Simulation summary

## the gas-phase dissociative ionization e⁻ + BMe → B + CH3⁺ + 2 e⁻
PBE0-D3(BJ)//ωB97X-D3(BJ) results
remark: not checked against measurements
0 K thermochemical threshold energy: 13.91 eV

## electron-induced cleavage of a free MoO2Cl(NH2) molecule into neutral MoO2Cl, the NH2⁺ fragment ion and 2 outgoing electrons
CCSD(T)//ωB97X-D3(BJ) results
remark: not checked against measurements; some of this molecule's thresholds have a large triples correction
0 K thermochemical threshold energy: 15.05 eV

## the gas-phase dissociative ionization e⁻ + Ga(CH2SiMe3)Cl2 → GaCl2 + CH2SiMe3⁺ (rearranged) + 2 e⁻
PBE0-D3(BJ)//ωB97X-D3(BJ) results
remark: not checked against measurements
0 K thermochemical threshold energy: 9.59 eV

## the gas-phase dissociative ionization e⁻ + Si(NEt2)(OMe)3 → Si(OMe)3⁺ + NEt2 + 2 e⁻
B2GP-PLYP-D3(BJ)//ωB97X-D3(BJ) results
remark: not checked against measurements
0 K thermochemical threshold energy: 10.32 eV

## electron-induced cleavage of a free InCl(NH3) molecule into neutral InCl, the NH3⁺ fragment ion and 2 outgoing electrons
r2SCAN-D4//ωB97X-D3(BJ) results
remark: not checked against measurements
0 K thermochemical threshold energy: 10.40 eV

## gas-phase dissociative ionization e⁻ + Si(vinyl)Cl2 → SiCl2⁺ + C2H3 + 2 e⁻
PBE0-D3(BJ)//ωB97X-D3(BJ) results
remark: not checked against measurements
0 K thermochemical threshold energy: 11.96 eV

## formation of the Ga(AsH3)⁺/H⁻ ion pair in electron collisions with free GaH(AsH3) molecules
r2SCAN-D4//ωB97X-D3(BJ) results
remark: not checked against measurements
0 K thermochemical threshold energy: 7.62 eV

## formation of the SeF⁺/F⁻ ion pair in electron collisions with free SeF2 molecules
ωB97M-V//ωB97X-D3(BJ) results
remark: not checked against measurements
0 K thermochemical threshold energy: 10.00 eV

## gas-phase dissociative ionization e⁻ + AsMe2(NHMe) → AsMe(NHMe) + CH3⁺ + 2 e⁻
B2GP-PLYP-D3(BJ)//ωB97X-D3(BJ) results
remark: not checked against measurements
0 K thermochemical threshold energy: 12.29 eV

## gas-phase dissociative electron attachment e⁻ + EtOH → CH3CHOH + H⁻, parent molecule: ethanol
PBE0-D3(BJ)//ωB97X-D3(BJ) results
remark: not checked against measurements
0 K thermochemical threshold energy: 3.23 eV

## the gas-phase dissociative electron attachment e⁻ + PH2Ph → PHPh + H⁻
r2SCAN-D4//ωB97X-D3(BJ) results
remark: not checked against measurements
0 K thermochemical threshold energy: 2.39 eV

## the gas-phase dissociative ionization e⁻ + CFCl2 → CCl2 + F⁺ + 2 e⁻
CCSD(T)//ωB97X-D3(BJ) results
remark: not checked against measurements
0 K thermochemical threshold energy: 21.40 eV

## dissociative electron capture by gaseous SeO2F to give SeO2 + F⁻
r2SCAN-D4//ωB97X-D3(BJ) results
remark: not checked against measurements
0 K thermochemical threshold energy: -1.22 eV

## the gas-phase dissociative ionization e⁻ + WF6(PMe3) → WF6 + PMe3⁺ + 2 e⁻
B2GP-PLYP-D3(BJ)//ωB97X-D3(BJ) results
remark: not checked against measurements
0 K thermochemical threshold energy: 8.39 eV

## gas-phase DEA channel In(OAc) + e⁻ → In⁻ + OAc
CCSD(T)//ωB97X-D3(BJ) results
remark: not checked against measurements; an atom's spin-orbit lowering may be too small
0 K thermochemical threshold energy: 4.14 eV

## the gas-phase dissociative electron attachment e⁻ + SnFCl2 → SnCl2⁻ + F
r2SCAN-D4//ωB97X-D3(BJ) results
remark: not checked against measurements
0 K thermochemical threshold energy: 1.40 eV

## gas-phase ion-pair formation e⁻ + nBu → CH3CH2CH2CH⁺ (rearranged) + H⁻ + e⁻, parent molecule: butyl radical
B2GP-PLYP-D3(BJ)//ωB97X-D3(BJ) results
remark: not checked against measurements
0 K thermochemical threshold energy: 10.22 eV

## the gas-phase ion-pair formation e⁻ + BH2(CF3) → BH2⁺ + CF3⁻ + e⁻
CCSD(T)//ωB97X-D3(BJ) results
remark: not checked against measurements
0 K thermochemical threshold energy: 10.86 eV

## gas-phase dissociative ionization e⁻ + toluene → Ph + CH3⁺ + 2 e⁻
r2SCAN-D4//ωB97X-D3(BJ) results
0 K thermochemical threshold energy: 14.17 eV

## the gas-phase dissociative electron attachment e⁻ + CF2Br → CFBr⁻ + F
B2GP-PLYP-D3(BJ)//ωB97X-D3(BJ) results
remark: not checked against measurements
0 K thermochemical threshold energy: 2.70 eV

## gas-phase ion-pair formation e⁻ + Ru(PhEt)(dmbd) → Ru(PhEt)⁻ + dmbd⁺ + e⁻, PhEt: ethylbenzene, dmbd: 2,3-dimethylbutadiene
B2GP-PLYP-D3(BJ)//ωB97X-D3(BJ) results
remark: not checked against measurements
0 K thermochemical threshold energy: 12.09 eV

## the gas-phase dissociative ionization e⁻ + Zr(SiCl3)Cl3 → ZrCl3⁺ + SiCl3 + 2 e⁻
r2SCAN-D4//ωB97X-D3(BJ) results
remark: not checked against measurements
0 K thermochemical threshold energy: 10.08 eV

## the gas-phase dissociative electron attachment e⁻ + Ru(PF3)3 → Ru(PF3)2⁻ + PF3
B2GP-PLYP-D3(BJ)//ωB97X-D3(BJ) results
remark: not checked against measurements; a ground state's spin is unsure
0 K thermochemical threshold energy: -0.16 eV

## gas-phase dissociative ionization e⁻ + AlMe2F → AlMe2 + F⁺ + 2 e⁻
r2SCAN-D4//ωB97X-D3(BJ) results
remark: not checked against measurements
0 K thermochemical threshold energy: 24.31 eV